{"compound": "bare ruthenium(0001)", "system": "reaction PhCOOH → C7H5O2* + H* (by C-H scission; PhCOOH = benzoic acid), 1.01 nm² cell", "method": "optB88-vdW//r²SCAN+rVV10", "remark": "not checked against measurements", "reaction energy (from the separated reactants to the adsorbed products) [eV]": -2.20}